## ordered Na0.5Li0.5TaO3 [R3, no. 146]
DFT (r2SCAN) results
computed band-gap energy: 3.8 eV